Within DD-RSH-CAM, a Cr substitutional on Al in sapphire (aluminum(III) oxide) (remark: this method missed its lab check on levels) is found to have a zero phonon line (hole capture at charge -1) of 6.90 eV, a relaxation energy (hole capture at charge -1) of 1.71 eV, a mean phonon energy (hole capture at charge -1) of 80 meV, a lower bound on the Huang Rhys factor (hole capture at charge -1) of 21.3, a classical barrier to nonradiative capture (hole capture at charge -1) of 3.95 eV and an emission peak if radiative (hole capture at charge -1) of 5.20 eV. A Ni substitutional on Sc in ordered Sc0.125Al0.875N (Cm) (an ordered alloy) was studied in r²SCAN with HSE06 band edges (remark: this method missed its lab check on levels), where its zero phonon line (hole capture at charge -1) equals 2.89 eV, its relaxation energy (hole capture at charge -1) equals 0.54 eV, its mean phonon energy (hole capture at charge -1) equals 82 meV, its lower bound on the Huang Rhys factor (hole capture at charge -1) equals 6.5, its classical barrier to nonradiative capture (hole capture at charge -1) equals 2.59 eV and its emission width at 300 K (hole capture at charge -1) equals 0.51 eV. Within r²SCAN with HSE06 band edges, a P substitutional on Be in wurtzite beryllium monoxide (remark: an unsure finite-size correction) is found to have a zero phonon line (hole capture at charge +2) of 4.83 eV, a relaxation energy (hole capture at charge +2) of 3.04 eV, a mean phonon energy (hole capture at charge +2) of 85 meV, a lower bound on the Huang Rhys factor (hole capture at charge +2) of 35.9, a classical barrier to nonradiative capture (hole capture at charge +2) of 0.26 eV and an emission width at 300 K (hole capture at charge +2) of 1.24 eV. A Mo substitutional on As in monoclinic diarsenic triselenide (P21/c) (on the 4e site with 3 Se neighbours at a mean 2.43 Å) was studied in r²SCAN+rVV10 with HSE06 band edges (remark: a lower state may be missing), where its zero phonon line (electron capture at charge +1) equals 1.37 eV, its relaxation energy (electron capture at charge +1) equals 0.33 eV, its mean phonon energy (electron capture at charge +1) equals 19 meV, its lower bound on the Huang Rhys factor (electron capture at charge +1) equals 17.0, its classical barrier to nonradiative capture (electron capture at charge +1) equals 0.83 eV and its emission width at 300 K (electron capture at charge +1) equals 0.31 eV. Within HSE06 hybrid DFT, vanadium (V, which isn't a vacancy) on Mo's site in 2H-MoS2 (P63/mmc) (remark: this method missed its lab check on levels) is found to have a zero phonon line (electron capture at charge 0) of 1.28 eV, a relaxation energy (electron capture at charge 0) of 0.01 eV, an emission peak if radiative (electron capture at charge 0) of 1.27 eV and an emission width at 300 K (electron capture at charge 0) of 0.05 eV. A Fe interstitial defect in red copper oxide (Cu2O) (Pn-3m) was studied in r²SCAN with HSE06 band edges (remark: a lower state may be missing), where its zero phonon line (electron capture at charge +2) equals 1.56 eV, its relaxation energy (electron capture at charge +2) equals 0.06 eV and its emission width at 300 K (electron capture at charge +2) equals 0.13 eV. A Na substitutional on Y in bixbyite yttrium sesquioxide (on the 8a site with 6 O neighbours at a mean 2.28 Å) was studied in DD-RSH-CAM, where its zero phonon line (electron capture at charge -1) equals 4.62 eV, its relaxation energy (electron capture at charge -1) equals 1.46 eV, its mean phonon energy (electron capture at charge -1) equals 48 meV, its lower bound on the Huang Rhys factor (electron capture at charge -1) equals 30.4, its classical barrier to nonradiative capture (electron capture at charge -1) equals 1.71 eV and its emission peak if radiative (electron capture at charge -1) equals 3.16 eV. Vanadium (V, which isn't a vacancy) on Si's site in 3C-SiC (F-43m) was studied in r²SCAN with HSE06 band edges + a polaron self-interaction correction (remark: this method missed its lab check on levels), where its zero phonon line (hole capture at charge 0) equals 1.40 eV, its relaxation energy (hole capture at charge 0) equals 0.27 eV, its mean phonon energy (hole capture at charge 0) equals 90 meV, its lower bound on the Huang Rhys factor (hole capture at charge 0) equals 3.0, its classical barrier to nonradiative capture (hole capture at charge 0) equals 1.19 eV and its emission width at 300 K (hole capture at charge 0) equals 0.38 eV. Within r²SCAN with HSE06 band edges, a Zr substitutional on Ca in α-calcium difluoride is found to have a zero phonon line (hole capture at charge +1) of 6.10 eV, a relaxation energy (hole capture at charge +1) of 1.48 eV, a mean phonon energy (hole capture at charge +1) of 56 meV, a lower bound on the Huang Rhys factor (hole capture at charge +1) of 26.6, a classical barrier to nonradiative capture (hole capture at charge +1) of 3.61 eV and an emission width at 300 K (hole capture at charge +1) of 0.76 eV. Within r²SCAN with HSE06 band edges, Mo on Ga's site in zinc-blende GaAs (F-43m) (remark: a charge may not be stable) is found to have a zero phonon line (hole capture at charge 0) of 0.95 eV, a relaxation energy (hole capture at charge 0) of 0.21 eV, a mean phonon energy (hole capture at charge 0) of 21 meV, a lower bound on the Huang Rhys factor (hole capture at charge 0) of 9.8, a classical barrier to nonradiative capture (hole capture at charge 0) of 0.66 eV and an emission width at 300 K (hole capture at charge 0) of 0.25 eV. Ba on W's site in 2H-WSe2 (P63/mmc) was studied in DD-RSH-CAM, where its zero phonon line (hole capture at charge -2) equals 1.05 eV, its relaxation energy (hole capture at charge -2) equals 0.05 eV, its emission peak if radiative (hole capture at charge -2) equals 1.00 eV and its emission width at 300 K (hole capture at charge -2) equals 0.11 eV. Interstitial W in CuAu-ordered GaAlAs2 (P-4m2) (an ordered alloy) was studied in DD-RSH-CAM (remark: a lower state may be missing; this method missed its lab check on levels), where its zero phonon line (electron capture at charge +1) equals 1.02 eV, its relaxation energy (electron capture at charge +1) equals 0.15 eV, its mean phonon energy (electron capture at charge +1) equals 31 meV, its lower bound on the Huang Rhys factor (electron capture at charge +1) equals 4.7, its classical barrier to nonradiative capture (electron capture at charge +1) equals 1.31 eV and its emission peak if radiative (electron capture at charge +1) equals 0.88 eV. Within DD-RSH-CAM, interstitial W in monoclinic HfO2 (P21/c) (remark: a lower state may be missing; this method missed its lab check on levels) is found to have a zero phonon line (hole capture at charge +2) of 3.89 eV, a relaxation energy (hole capture at charge +2) of 0.96 eV, a mean phonon energy (hole capture at charge +2) of 61 meV, a lower bound on the Huang Rhys factor (hole capture at charge +2) of 15.6, a classical barrier to nonradiative capture (hole capture at charge +2) of 2.24 eV and an emission peak if radiative (hole capture at charge +2) of 2.93 eV. Mg on Y's site in YAl3N4 (Cm) (an ordered alloy) was studied in r²SCAN with HSE06 band edges (remark: this method missed its lab check on levels), where its zero phonon line (electron capture at charge 0) equals 2.53 eV, its relaxation energy (electron capture at charge 0) equals 0.67 eV, its mean phonon energy (electron capture at charge 0) equals 67 meV, its lower bound on the Huang Rhys factor (electron capture at charge 0) equals 9.9, its classical barrier to nonradiative capture (electron capture at charge 0) equals 1.30 eV and its emission width at 300 K (electron capture at charge 0) equals 0.54 eV. In on Zr's site in HfZrO4 (Cmmm) was studied in DD-RSH-CAM (remark: a lower state may be missing; this method missed its lab check on levels), where its zero phonon line (electron capture at charge 0) equals 5.05 eV, its relaxation energy (electron capture at charge 0) equals 1.60 eV, its mean phonon energy (electron capture at charge 0) equals 48 meV, its lower bound on the Huang Rhys factor (electron capture at charge 0) equals 33.5, its classical barrier to nonradiative capture (electron capture at charge 0) equals 1.86 eV and its emission peak if radiative (electron capture at charge 0) equals 3.45 eV. A P interstitial defect in β-trisilicon tetranitride was studied in r²SCAN with HSE06 band edges (remark: a lower state may be missing), where its zero phonon line (hole capture at charge -1) equals 3.21 eV, its relaxation energy (hole capture at charge -1) equals 0.78 eV, its mean phonon energy (hole capture at charge -1) equals 74 meV, its lower bound on the Huang Rhys factor (hole capture at charge -1) equals 10.5, its classical barrier to nonradiative capture (hole capture at charge -1) equals 1.90 eV and its emission width at 300 K (hole capture at charge -1) equals 0.60 eV. Interstitial Mo in zinc-blende GaP (F-43m) was studied in DD-RSH-CAM (remark: a lower state may be missing; this method missed its lab check on levels), where its zero phonon line (electron capture at charge +1) equals 1.22 eV, its relaxation energy (electron capture at charge +1) equals 0.17 eV, its mean phonon energy (electron capture at charge +1) equals 29 meV, its lower bound on the Huang Rhys factor (electron capture at charge +1) equals 5.7, its classical barrier to nonradiative capture (electron capture at charge +1) equals 1.68 eV and its emission peak if radiative (electron capture at charge +1) equals 1.06 eV. A Fe interstitial defect in sinoite (disilicon dinitride oxide) was studied in r²SCAN with HSE06 band edges (remark: a lower state may be missing; an unsure finite-size correction), where its zero phonon line (electron capture at charge +2) equals 4.26 eV, its relaxation energy (electron capture at charge +2) equals 0.97 eV, its mean phonon energy (electron capture at charge +2) equals 63 meV, its lower bound on the Huang Rhys factor (electron capture at charge +2) equals 15.3, its classical barrier to nonradiative capture (electron capture at charge +2) equals 2.81 eV and its emission width at 300 K (electron capture at charge +2) equals 0.63 eV. A N substitutional on O in cubic dysprosium sesquioxide was studied in DD-RSH-CAM (remark: this method missed its lab check on levels), where its zero phonon line (hole capture at charge -1) equals 3.49 eV, its relaxation energy (hole capture at charge -1) equals 1.06 eV, its mean phonon energy (hole capture at charge -1) equals 49 meV, its lower bound on the Huang Rhys factor (hole capture at charge -1) equals 21.8, its classical barrier to nonradiative capture (hole capture at charge -1) equals 1.39 eV and its emission peak if radiative (hole capture at charge -1) equals 2.43 eV. Within HSE06 hybrid DFT, a B substitutional on P in zinc-blende aluminum monophosphide is found to have a zero phonon line (hole capture at charge -2) of 1.34 eV, a relaxation energy (hole capture at charge -2) of 0.36 eV, a mean phonon energy (hole capture at charge -2) of 45 meV, a lower bound on the Huang Rhys factor (hole capture at charge -2) of 7.8, a classical barrier to nonradiative capture (hole capture at charge -2) of 0.67 eV and an emission peak if radiative (hole capture at charge -2) of 0.98 eV. Within r²SCAN with HSE06 band edges, a Cr substitutional on Te in α-tellurium(IV) oxide (remark: this method missed its lab check on levels) is found to have a zero phonon line (electron capture at charge 0) of 2.42 eV, a relaxation energy (electron capture at charge 0) of 1.26 eV, a mean phonon energy (electron capture at charge 0) of 73 meV, a lower bound on the Huang Rhys factor (electron capture at charge 0) of 17.2, a classical barrier to nonradiative capture (electron capture at charge 0) of 0.26 eV and an emission width at 300 K (electron capture at charge 0) of 0.76 eV. H on O's site in ferroelectric LiNbO3 (R3c) was studied in r²SCAN with HSE06 band edges + a polaron self-interaction correction (remark: this method missed its lab check on levels), where its zero phonon line (hole capture at charge 0) equals 4.19 eV, its relaxation energy (hole capture at charge 0) equals 0.88 eV, its mean phonon energy (hole capture at charge 0) equals 86 meV, its lower bound on the Huang Rhys factor (hole capture at charge 0) equals 10.2, its classical barrier to nonradiative capture (hole capture at charge 0) equals 3.10 eV and its emission width at 300 K (hole capture at charge 0) equals 0.67 eV. A Co interstitial defect in GeAsSe (Pnna) was studied in DD-RSH-CAM (remark: a lower state may be missing; this method missed its lab check on levels), where its zero phonon line (hole capture at charge +1) equals 1.99 eV, its relaxation energy (hole capture at charge +1) equals 0.43 eV, its emission peak if radiative (hole capture at charge +1) equals 1.57 eV and its emission width at 300 K (hole capture at charge +1) equals 0.35 eV. Within DD-RSH-CAM, Mo on Ti's site in cubic SrTiO3 (Pm-3m) is found to have a zero phonon line (hole capture at charge +1) of 2.78 eV, a relaxation energy (hole capture at charge +1) of 1.13 eV, a mean phonon energy (hole capture at charge +1) of 87 meV, a lower bound on the Huang Rhys factor (hole capture at charge +1) of 13.0, a classical barrier to nonradiative capture (hole capture at charge +1) of 0.61 eV and an emission peak if radiative (hole capture at charge +1) of 1.66 eV. Within HSE06 hybrid DFT, P on Al's site in In3AlAs4 (P-43m) (an ordered alloy) (remark: a charge may not be stable) is found to have a zero phonon line (hole capture at charge +1) of 0.71 eV, a relaxation energy (hole capture at charge +1) of 0.22 eV, a mean phonon energy (hole capture at charge +1) of 22 meV, a lower bound on the Huang Rhys factor (hole capture at charge +1) of 10.1, a classical barrier to nonradiative capture (hole capture at charge +1) of 0.26 eV and an emission peak if radiative (hole capture at charge +1) of 0.48 eV. A B interstitial defect in 2H-molybdenum(IV) selenide was studied in HSE06 hybrid DFT (remark: a lower state may be missing; this method missed its lab check on levels), where its zero phonon line (electron capture at charge 0) equals 0.72 eV, its relaxation energy (electron capture at charge 0) equals 0.32 eV, its mean phonon energy (electron capture at charge 0) equals 41 meV, its lower bound on the Huang Rhys factor (electron capture at charge 0) equals 7.7, its classical barrier to nonradiative capture (electron capture at charge 0) equals 0.13 eV and its emission peak if radiative (electron capture at charge 0) equals 0.40 eV. Within DD-RSH-CAM, a B substitutional on Ga in beta-gallium sesquioxide (C2/m) (on the 4i site with 4 O neighbours at a mean 1.85 Å) is found to have a zero phonon line (electron capture at charge +1) of 3.50 eV, a relaxation energy (electron capture at charge +1) of 2.12 eV, a mean phonon energy (electron capture at charge +1) of 47 meV, a lower bound on the Huang Rhys factor (electron capture at charge +1) of 44.9, a classical barrier to nonradiative capture (electron capture at charge +1) of 0.23 eV and an emission peak if radiative (electron capture at charge +1) of 1.39 eV. Interstitial F in bixbyite In2O3 (Ia-3) was studied in DD-RSH-CAM (remark: a lower state may be missing; this method missed its lab check on levels), where its zero phonon line (electron capture at charge 0) equals 1.72 eV, its relaxation energy (electron capture at charge 0) equals 1.68 eV, its mean phonon energy (electron capture at charge 0) equals 44 meV, its lower bound on the Huang Rhys factor (electron capture at charge 0) equals 38.2 and its classical barrier to nonradiative capture (electron capture at charge 0) equals 0.00 eV. Within r²SCAN with HSE06 band edges, a Cr interstitial defect in α-quartz silicon(IV) oxide (remark: a lower state may be missing; an unsure finite-size correction) is found to have a zero phonon line (electron capture at charge +2) of 4.01 eV, a relaxation energy (electron capture at charge +2) of 1.25 eV, a mean phonon energy (electron capture at charge +2) of 71 meV, a lower bound on the Huang Rhys factor (electron capture at charge +2) of 17.4, a classical barrier to nonradiative capture (electron capture at charge +2) of 1.53 eV and an emission width at 300 K (electron capture at charge +2) of 0.75 eV. A Ga substitutional on Ge in rutile germanium(IV) oxide was studied in r²SCAN with HSE06 band edges + a polaron self-interaction correction (remark: this method missed its lab check on levels), where its zero phonon line (electron capture at charge 0) equals 3.10 eV, its relaxation energy (electron capture at charge 0) equals 1.03 eV, its mean phonon energy (electron capture at charge 0) equals 64 meV, its lower bound on the Huang Rhys factor (electron capture at charge 0) equals 16.0, its classical barrier to nonradiative capture (electron capture at charge 0) equals 1.05 eV and its emission width at 300 K (electron capture at charge 0) equals 0.66 eV. A Mg substitutional on B in zinc-blende boron monophosphide was studied in DD-RSH-CAM (remark: this method missed its lab check on levels), where its zero phonon line (electron capture at charge 0) equals 1.32 eV, its relaxation energy (electron capture at charge 0) equals 0.15 eV, its mean phonon energy (electron capture at charge 0) equals 78 meV, its lower bound on the Huang Rhys factor (electron capture at charge 0) equals 1.9, its classical barrier to nonradiative capture (electron capture at charge 0) equals 2.30 eV and its emission peak if radiative (electron capture at charge 0) equals 1.17 eV. Within r²SCAN with HSE06 band edges, an As substitutional on O in rutile (titanium(IV) oxide) (remark: a charge may not be stable; this method missed its lab check on levels) is found to have a zero phonon line (hole capture at charge -1) of 2.47 eV, a relaxation energy (hole capture at charge -1) of 0.89 eV, a mean phonon energy (hole capture at charge -1) of 42 meV, a lower bound on the Huang Rhys factor (hole capture at charge -1) of 21.4, a classical barrier to nonradiative capture (hole capture at charge -1) of 0.70 eV and an emission width at 300 K (hole capture at charge -1) of 0.56 eV.